DFT results

formula & symmetry & case & functional & remark & result \\
\hline
Si & - & germanium–vacancy pair (VSi–GeSi), q = -1, S = 3/2, approximately C_3v symmetry & PBEsol on HSE06 geometries & such values missed their lab check; the ground state is unsure; not corrected for spin contamination; values under 150 MHz may be the supercell's & spin-spin contribution to the zero-field splitting D 66 MHz; unsigned ZFS E value (electron spin dipolar term only) 0.00 MHz \\
4H-SiC/SiO$_{2}$ heterostructure formed on the polar faces (model no. 4) & - & Si atom (bonded to 3 O at 1.61 to 1.67 Å and 1 C at 1.85 Å; 0.9 Å into the amorphous SiO2 from the interface at the C face (000-1) of 4H-SiC) in a stack & HSE06 ΔSCF & atoms' shifts narrowly missed their lab check; one small model of the interface; the frozen core made Si's shifts 12% too large in test molecules; includes this model's interface dipole & Si 2p BE shift (reference: mean peak position inside the 4H-SiC) 1.82 eV \\
isolated neutral P–Ba atom pair & - & lowest potential curve found, separated-atom asymptote set to zero & scalar-relativistic ωB97M-V & not checked against measurements & pair potential V(r) at r = 0.6 Å 882.2 eV; pair potential V(r) at r = 0.7 Å 533.6 eV; pair potential V(r) at r = 0.8 Å 341.1 eV; pair potential V(r) at r = 0.9 Å 231.6 eV; pair potential V(r) at r = 1 Å 161.5 eV; pair potential V(r) at r = 1.1 Å 111.6 eV \\
2H-MoSe$_{2}$ & P6$_{3}$/mmc & titanium atom occupying a molybdenum lattice site (TiMo) & HSE06 & less sure for a partly filled d or f shell; this method missed its lab check & trap level E$_{t}$ − E$_{v}$ (2-/-) 0.75 eV; trap depth E$_{c}$ − E$_{t}$ (2-/-) 0.67 eV \\
bare, unpassivated amorphous InGaZnO$_{4}$ & - & Cl atom (bonded to Mo, and to Zn of the surface) of intact adsorbed MoO2Cl2, adsorbate coverage of 0.86 per nm² & PBEsol ΔSCF on r2SCAN+rVV10 geometries & not checked against measurements; one small patch, and a learned potential made the glass; partly dissociated, with a bond stretched by over 18%; at best metastable, as a reacted form is lower & E$_{B}$(Cl 2p3/2) − E$_{B}$(Cl 2p3/2, Cl bonded to Mo in MoO$_{2}$Cl$_{2}$ gas) -1.28 eV \\
atomic F on the bare (-111) surface of monoclinic HfO$_{2}$ & - & 0.76 adsorbates per nm² & r2SCAN+rVV10 & - & shortest bond from adsorbate F to surface Hf 2.04 Å \\
an isolated pair of neutral B and Tc atoms & - & lowest electronic state found & scalar-relativistic r2SCAN & - & E$_{HOMO}$ at R = 0.9 Å -3.81 eV; E$_{HOMO}$ at R = 1 Å -3.70 eV; E$_{HOMO}$ at R = 1.1 Å -4.56 eV; E$_{HOMO}$ at R = 1.2 Å -5.15 eV; E$_{HOMO}$ at R = 1.3 Å -5.17 eV; E$_{HOMO}$ at R = 1.4 Å -5.06 eV \\
Sc-doped wurtzite AlN with Sc on 33.3% of cation sites, confined to alternate (0001) planes & - & fully relaxed Al$_{32}$Sc$_{16}$N$_{48}$ supercell, single-domain & HSE06 & - & piezoelectric stress coefficient e$_{33}$ 1.97 C m⁻²; piezoelectric stress coefficient e$_{31}$ -0.62 C m⁻²; piezoelectric stress coefficient e$_{15}$ -0.29 C m⁻²; e31,f piezoelectric coefficient of a substrate-clamped film -1.71 C m⁻² \\